First-principles data

r2SCAN gives LaYFe2CGe2 (Cm) a volume of 17.2 Å^3/atom.

r2SCAN predicts that monoclinic RuInO4 (ruthenium indium oxide) (P21/c) has a volume of 11.8 Å^3/atom.

HSE06 gives orthorhombic Mo-Pt-Ti compound MoPtTi (Cmmm) a volume of 15.4 Å^3/atom.

rev-vdW-DF2 predicts that monoclinic ordered Hf0.5Ti0.5S1.5Se0.5 (Pm) has a volume of 21.1 Å^3/atom.

PET-OMat-S (machine-learned potential) predicts that orthorhombic Fe-Pd-Ni compound FePdNi (Cmcm) has a volume of 12.2 Å^3/atom.

r²SCAN+D3(BJ) gives monoclinic Pd2SiS6 (C2/m) a volume of 18.8 Å^3/atom.

r2SCAN gives orthorhombic Nb-Ga compound Nb3Ga4 (Immm) a volume of 16.4 Å^3/atom.

SevenNet-l3i5 (machine-learned potential) predicts that rhombohedral Sr-Pt compound Sr2Pt (R-3m) has a volume of 39.3 Å^3/atom.